At the MS2 level, CuIn2 (Amm2) shows a near-Fermi-level density of states (DOS, window half-width ≈ 0.2 eV) of 0.385 states/eV per atom. At the LDA level, a sheet of NiO (-0.75% biaxial strain in its plane) shows a magnetic moment per atom of 0.49 μ_B/atom. At the rigid-ion Morse (force field) level, Ba2ZrTiO6 (Fm-3m) (at 5 GPa) shows a V/N of 13.3 A^3/atom. According to r2SCAN, TaAlO4 (P1) (Cm site ordering, fraction of unlike pairs = 62%) has an E − E(Cmc21 ordering) of -75.89 meV atom⁻¹.